DFT results

We ran r2SCAN-L on CaCu2In (Fm-3m) and found that its formation energy per atom is -0.14 eV atom⁻¹.
We ran r2SCAN on Rb2K2CdSb2 (R-3m) and found that its formation energy per atom is -0.55 eV atom⁻¹.
When Sc2AuCuGe2 (P3m1) is calculated with PBEsol, the formation energy per atom is -0.74 eV atom⁻¹.
When K2LaBiTe4 (P2/m) is calculated with PET-MAD-S 1.6 (machine-learned potential), the formation energy per atom is -1.26 eV atom⁻¹.
We ran optB88-vdW on CdIn2GeO6 (R-3) (remark: doubtful: it includes the strain energy of another functional's geometry) and found that its formation energy per atom is -1.62 eV atom⁻¹.
When V3In (Pm-3n) is calculated with PET-OMAD-S (machine-learned potential), the formation energy per atom is 0.13 eV atom⁻¹.
We ran r2SCAN on lithium hexachlorozirconate (R-3) (remark: doubtful: it includes the strain energy of another functional's geometry) and found that its formation energy per atom is -2.12 eV atom⁻¹.
When rock-salt RaSe (Fm-3m) is calculated with PBEsol+SOC, the formation energy per atom is -1.90 eV atom⁻¹.
As measured, CsHSe (Pm-3m) has a formation enthalpy of -36.7 kcal/mol (298 K). When CsHSe (Ama2) is calculated with LDA, the formation energy per atom is -0.76 eV atom⁻¹.
We ran r2SCAN+SOC on CdZnSe2 (Pmc2_1) and found that its formation energy per atom is -0.79 eV atom⁻¹.
We ran PBEsol on Ba3OS2 (P-3m1) and found that its formation energy per atom is -2.21 eV atom⁻¹.
When HfMg5 (Cmmm) is calculated with LAK (remark: doubtful: it includes the strain energy of another functional's geometry), the formation energy per atom is 0.12 eV atom⁻¹.
We ran LDA on half-Heusler TiRhBi and found that its formation energy per atom is -0.53 eV atom⁻¹.
We ran LDA on GaAl4Sb2As3 (R3m) (remark: doubtful: it includes the strain energy of another functional's geometry) and found that its formation energy per atom is -0.27 eV atom⁻¹.
We ran PBEsol on Fr2Li3I5 (C2/m) and found that its formation energy per atom is -1.48 eV atom⁻¹.
When HgCdSe2 (Pmc21) is calculated with HSE06, the formation energy per atom is -0.54 eV atom⁻¹.
When Lu2TeS (R3m) is calculated with HSE06, the formation energy per atom is -1.70 eV atom⁻¹.
We ran r2SCAN on Ba4AsI5 (C2/m) and found that its formation energy per atom is -2.05 eV atom⁻¹.
When MgLaZn2Ge2 (P-3m1) is calculated with SCAN (remark: doubtful: it includes the strain energy of another functional's geometry), the formation energy per atom is -0.49 eV atom⁻¹.
We ran r2SCAN on Fr2CuAgTiTe4 (C222) and found that its formation energy per atom is -0.85 eV atom⁻¹.
When Y3IrNi2Al3 (P-62m) is calculated with SCAN (remark: doubtful: it includes the strain energy of another functional's geometry), the formation energy per atom is -0.78 eV atom⁻¹.
When LiInP (P-3m1) is calculated with PET-OMat-S (machine-learned potential), the formation energy per atom is -0.45 eV atom⁻¹.
We ran r2SCAN on Ca2Bi2O7 (C2/m) and found that its formation energy per atom is -1.73 eV atom⁻¹.
When Al8C2S7O (Cm) is calculated with r2SCAN, the formation energy per atom is -1.08 eV atom⁻¹.
When IrRu3 (Imm2) is calculated with RPA@r2SCAN, the formation energy per atom is -0.05 eV atom⁻¹.
When K2CdThTe3S (Pm) is calculated with r2SCAN+D4, the formation energy per atom is -1.29 eV atom⁻¹.
We ran HSE06 on Rb2Mg2AsBi (P4mm) and found that its formation energy per atom is -0.65 eV atom⁻¹.
We ran vdW-DF3-opt2 on Ga4PAs2Sb (P-42m) and found that its formation energy per atom is -0.26 eV atom⁻¹.
When LaScSe3 (Pnma) is calculated with PET-OMat-S+D3(BJ) (machine-learned potential), the formation energy per atom is -1.92 eV atom⁻¹.
We ran PET-MAD-S 1.6 (machine-learned potential) on TiMoSi2 (Pmm2) and found that its formation energy per atom is -0.35 eV atom⁻¹.
When La2PdZnAs2O2 (P-4m2) is calculated with PBEsol, the formation energy per atom is -1.88 eV atom⁻¹.
We ran PET-OMAD-S (machine-learned potential) on Ba2Rh (P-3m1) and found that its formation energy per atom is -0.06 eV atom⁻¹.